| Crystal | Case | Theory | Remark | Cu 2p core-electron binding energy shift (ΔCEBE) relative to the pristine lattice [eV] |
|---|---|---|---|---|
| cuprite Cu2O | pair made of a H interstitial defect and a H interstitial defect, charge 0, atom: Cu with 2 O at 1.84 to 1.85 Å, 3.2 Å from the defect | HSE06 ΔSCF on r2SCAN geometries | such values missed their lab check, which had only other elements | -0.12 |